Simulation summary

| crystal | system | functional | remark | barrier to migrate 10 Å from its lowest site [eV] |
|---|---|---|---|---|
| Ru atom dissolved interstitially in amorphous Si4O5N2 | in charge state 0, mean value across supercells | HSE06 on r²SCAN geometries | not checked against measurements; a learned potential made the glass | 2.84 |